| Formula | Symmetry | System | Functional | Result | observed |
|---|---|---|---|---|---|
| tetragonal Ba$_2$MnNiO$_6$ | #123 | - | GGA-PBEsol | density of electronic states g(E) within roughly 0.2 eV on either side of the Fermi level 0.980 states/eV per atom; spin polarization near the Fermi level 3.84 %; largest local magnetic moment (spin contribution) 2.125 μB | - |
| cubic Cr$_6$Cu$_2$CN | #225 | under biaxial strain of +2.4% in the (111) plane | DFT-LDA | density of electronic states g(E) within roughly 0.2 eV on either side of the Fermi level 1.349 states/eV per atom | - |
| hexagonal ZrC | #194 | optimized from the NiAs prototype | GGA-PBEsol | density of electronic states g(E) within roughly 0.2 eV on either side of the Fermi level 0.297 states/eV per atom; mean Fermi speed 4.366 10⁵ m/s; energy relative to the rock-salt phase 578.1 meV/atom | - |
| orthorhombic NiFe | #59 | - | GGA-PBEsol | density of electronic states g(E) within roughly 0.2 eV on either side of the Fermi level 0.878 states/eV per atom; mean Fermi speed 2.840 10⁵ m/s; spin polarization near the Fermi level -51.81 %; largest local magnetic moment (spin contribution) 2.496 μB | Fe0.5Ni0.5 (alloy, Fm-3m): ordered moment = 2.6 μB (for Fe, neutron diffraction and magnetometry) |